CdSnF6 in R-3, neutral Sn-on-Cd antisite, 32-atom cell, from the pure elements | DFT-PBE | defect formation energy: -0.18 eV
AgAlTe2 (silver aluminium telluride) in R-3m, neutral V_Te, 52-site supercell, all Δμ = 0 relative to the elemental phases | DFT-PBE | defect formation energy: 0.78 eV
Ga6PAs3Sb2 in Pmm2, neutral V_Ga (site 5 of 6), 24-site supercell, all Δμ = 0 relative to the elemental phases | PBE+D3 (remark: doubtful: it includes the strain energy of another functional's geometry) | defect formation energy: 2.38 eV
Pd (palladium) in Fm-3m, neutral O_i, 27-site supercell, all Δμ = 0 relative to the elemental phases | DFT-PBE (remark: doubtful) | defect formation energy: 1.22 eV
MoSSe in P-6m2, neutral Mo_S, biaxially strained by +2% in the (0001) plane, supercell of 24 atoms, pure-element chemical potentials | rSCAN (remark: doubtful: it includes the strain energy of another functional's geometry) | defect formation energy: 4.92 eV
L12 YPt3 in Pm-3m, neutral V_Y, 32-atom cell, Pt-rich growth conditions | DFT-PBE (remark: doubtful: it includes the strain energy of another functional's geometry) | defect formation energy: 1.11 eV
Si2N2O (disilicon dinitride oxide) in Cmc2_1, neutral V_Si, 30-site supercell, all Δμ = 0 relative to the elemental phases | PBE+D4 (remark: doubtful: it includes the strain energy of another functional's geometry) | defect formation energy: 12.40 eV
BiPd in P6_3/mmc, neutral Pd_i, 32-atom cell, Pd-rich growth conditions | DFT-r2SCAN (remark: doubtful) | defect formation energy: 0.34 eV
WNbS2Se2 in P3m1, neutral V_Se (next to 3 Nb), 24-site supercell, all Δμ = 0 relative to the elemental phases | PET-MAD-S 1.6 (machine-learned potential) (remark: doubtful: it includes the strain energy of another functional's geometry) | defect formation energy: 2.32 eV
α-lithium metaaluminate, neutral V_O, 28-site supercell, all Δμ = 0 relative to the elemental phases | SCAN (remark: doubtful: it includes the strain energy of another functional's geometry) | defect formation energy: 7.51 eV
Li2HfF6 (lithium hexafluorohafnate) in P-31m, neutral V_Li, 27-site supercell, all Δμ = 0 relative to the elemental phases | MS2 (remark: doubtful: it includes the strain energy of another functional's geometry) | defect formation energy: 7.64 eV
SnO (stannous oxide) in Pmn2_1, neutral O_i, Sn-rich chemical potentials, 32 atoms per supercell, biaxial ε∥ = +2.4% in (010) | DFT-r2SCAN (remark: doubtful: it includes the strain energy of another functional's geometry) | defect formation energy: 1.50 eV
InGaAlP3 in P3m1, neutral P_Al, 24-site supercell, all Δμ = 0 relative to the elemental phases | DFT (LDA) (remark: doubtful: it includes the strain energy of another functional's geometry) | defect formation energy: 2.71 eV
InAlPAs in R3m, neutral V_Al, 28-site supercell, all Δμ = 0 relative to the elemental phases | DFT-PBE | defect formation energy: 3.89 eV
BaZnAsF in P4/nmm, neutral Ba vacancy, 32-atom cell, from the pure elements | DFT-PBEsol (remark: doubtful) | defect formation energy: 5.23 eV
Sc6InN7 in C2/m, neutral In_Sc (site 3 of 3), 28-site supercell, all Δμ = 0 relative to the elemental phases | DFT-PBEsol | defect formation energy: 4.78 eV
Y2ScAlN4 in R3m, neutral Al vacancy, 32-atom cell, from the pure elements | SevenNet-0 (machine-learned potential) | defect formation energy: 6.30 eV
BaCdPF in P4/nmm, neutral Cd vacancy, 32-atom cell, from the pure elements | PET-OMat-S (machine-learned potential) | defect formation energy: 1.85 eV
Al5B2P7 in Cm, neutral V_Al (site 1 of 3), 28-site supercell, all Δμ = 0 relative to the elemental phases | DFT-PBEsol (remark: doubtful: it relaxed to a cell whose proportions differ from the given one's by over 8%) | defect formation energy: 3.17 eV
In3SbBi2 in Pmm2, neutral In interstitial, 24-atom cell, from the pure elements | DFT-PBEsol | defect formation energy: 1.03 eV
SnPtS4 in Imma, neutral Sn_Pt, 24-site supercell, all Δμ = 0 relative to the elemental phases | MACE-MPA-0 (machine-learned potential) | defect formation energy: -0.19 eV
SnGe3Si8 in P3m1, neutral V_Si (site 3 of 8), 36-site supercell, all Δμ = 0 relative to the elemental phases | PET-OMat-S (machine-learned potential) | defect formation energy: 1.28 eV
SnSiO4 in Pc, neutral V_O (site 2 of 4), 24-site supercell, all Δμ = 0 relative to the elemental phases | DFT-PBEsol | defect formation energy: 4.92 eV
Cd6Se5Te in P1, neutral V_Cd (site 6 of 6), 24-site supercell, all Δμ = 0 relative to the elemental phases | DFT-PBEsol (remark: doubtful) | defect formation energy: 3.01 eV